First-principles data

Calculations on the 180° wall between polar domains on the (101̄0) plane of wurtzite ZnO (zigzag polarity-inversion boundary (IDB*), -4% strain along both axes perpendicular to the polar axis) with r2SCAN+rVV10 yield a mean bond length dav of Zn away from the domain wall of 1.943 Å, a mean bond length dav of Zn in the domain-wall layer of 1.936 Å and a Zn mean bond length (moving domain wall, transition state) of 1.929 Å.